With BEEF-vdW, we obtain for L12 Fe3Ge ([111] axis strained by -3%, remaining dimensions unchanged) (remark: doubtful) an energy difference ΔE with respect to the unstrained lattice of 11.16 meV atom⁻¹. With r²SCAN+D3(BJ), we obtain for wolframite-type magnesium molybdate (at 4 GPa) a total (electronic + ionic) dielectric constant of 14. As measured, MgMoO4 (C2/m) at ambient pressure has a static permittivity of 7.07 (ceramic, at microwave frequency). Calculations on Sr2AgSb (R-3m) with rMS-RPBEl (remark: doubtful: the gap is so narrow that the bands may be inverted) yield a hole effective mass (harmonic mean over directions) of 0.077 m_e. Calculations on HfCrAg (P4/nmm) with HSE06 yield a minimum optical phonon frequency ω_min at the Γ point (imaginary modes negative) of 48.17 cm⁻¹. With PBEsol, we obtain for orthorhombic Li2SnO3 (lithium metastannate) (Cmmm) (under uniaxial strain of +2.4% in the [100] direction) an energy difference ΔE with respect to the unstrained lattice of 4.136 meV atom⁻¹ and a longitudinal stress in uniaxial tension (+) or compression (−) of 5.135 GPa. With HSE06, we obtain for monoclinic InGaSeS (Pm) a mixing enthalpy with respect to P21/m InGaS2 and P21/m InGaSe2 of 6.02 meV atom⁻¹. With SOGGA, we obtain for kesterite Ag2ZnSnTe4 (+0.75% equibiaxial strain in (001)) (remark: without LO-TO splitting) a highest-frequency Γ mode without LO–TO splitting of 180 cm⁻¹. Calculations on Y3Al (Pm-3m) with mBEEF yield a ΔE_f of -0.2 eV atom⁻¹. Calculations on tetragonal Th4N4I3Br (I4mm) with PET-MAD-S 1.6 (machine-learned potential) yield a G_VRH of 22.89 GPa, an isotropic Young's modulus in the Voigt–Reuss–Hill (VRH) scheme of 53.34 GPa, a second-order elastic constant C11 of 139.4 GPa, a second-order elastic constant C12 of 9.83 GPa, a second-order elastic constant C13 of 5.62 GPa and a second-order elastic constant C33 of 17.18 GPa. Calculations on Sc2S3 (R-3c) (-0.8% biaxial strain in the (11-20) plane) with r²SCAN+rVV10 yield a V/N of 21 Å³ per atom. Calculations on rhombohedral ZnCrO3 (R-3) with PBEsol yield a second-order elastic constant C13 of 127.4 GPa, a second-order elastic constant C33 of 253.1 GPa, a second-order elastic constant C44 of 21.53 GPa, a largest local magnetic moment (spin contribution) of 1.773 Bohr magnetons, an isotropic Poisson ratio (VRH) of 0.414 and an isotropic aggregate V_P of 6.456 km s⁻¹. Calculations on monoclinic Li2LaBiTe4 (P2/m) with BEEF-vdW (remark: doubtful) yield a hole effective mass (harmonic mean over directions) of 0.313 m_e. Calculations on LaPdGaSi (R3m) with r²SCAN yield a density ρ of 6.866 g/cm^3, an average distance from each atom to its closest neighbor of 2.674 angstrom, a cell parameter a of 4.212 angstrom, a c-axis length of 16.20 angstrom and an average Si-site bond length (6 nearest neighbors) of 2.645 angstrom. Calculations on trigonal MgCdZn4O6 (P3m1) with r²SCAN yield a minimum optical phonon frequency ω_min at the Γ point (imaginary modes negative) of 36.41 cm⁻¹, an average lattice thermal conductivity at 300 K of 14.24 W m-1 K-1, a phonon thermal conductivity perpendicular to the c-axis at 300 K of 18.54 W m-1 K-1 and a lattice thermal conductivity (κ_xx + κ_yy + κ_zz)/3 at 300 K with one isotope per element of 15.21 W m-1 K-1. Calculations on tetragonal FeCuC5N6O (I4mm) (+2.4% equibiaxial strain in (001)) with r²SCAN yield a largest local magnetic moment (spin contribution) of 0.747 Bohr magnetons, an energy difference ΔE with respect to the unstrained lattice of 11.29 meV atom⁻¹ and an average of the two in-plane principal stresses (tension taken as positive) of 3.603 GPa. Calculations on MgSc2O4 (Imma) with PBEsol yield an average electron effective mass of 0.99 m_e.